First-principles data

According to r²SCAN, AgP2 in P21/c (+2% biaxial strain in the (100) plane) has a lowest optical phonon at the zone centre (negative if imaginary) of 52.42 cm⁻¹.
At the GGA-PBEsol level, B2NP in P-4m2 (+1.6% biaxial strain in the (001) plane) shows a lowest optical phonon at the zone centre (negative if imaginary) of 398.5 cm⁻¹, a mean lattice thermal conductivity at 300 K of 76.52 W/(m K), a lattice thermal conductivity across the c axis at 300 K of 77.67 W/(m K), a lattice thermal conductivity along the c axis at 300 K of 74.22 W/(m K) and a mean lattice thermal conductivity at 300 K with a single isotope of each element of 80.34 W/(m K).
According to SevenNet-l3i5 (machine-learned potential), intermetallic WMo5 in Cmmm has a lowest optical phonon at the zone centre (negative if imaginary) of 80.23 cm⁻¹.
According to GGA-PBEsol, InAl7N5AsP2 in Pm (+2% strain along the [010] axis, no transverse cell relaxation) has a lowest optical phonon at the zone centre (negative if imaginary) of 71.26 cm⁻¹.
At the GGA-PBEsol level, intermetallic CoNiCu2 in I-4m2 shows a lowest optical phonon at the zone centre (negative if imaginary) of 198.3 cm⁻¹.
According to r²SCAN, Ga2Al2AsSb3 in P3m1 (+1% equibiaxial strain in (11-20)) has a lowest optical phonon at the zone centre (negative if imaginary) of 42.08 cm⁻¹.
At the MACE-MPA-0 (machine-learned potential) level, TaTi2C in P63/mmc shows a lowest optical phonon at the zone centre (negative if imaginary) of 23.62 cm⁻¹.
According to PET-MAD-S 1.6 (machine-learned potential), W3SiGe5 in C2 (+1.8% shear strain between [001] and [010]) has a lowest optical phonon at the zone centre (negative if imaginary) of 120.0 cm⁻¹.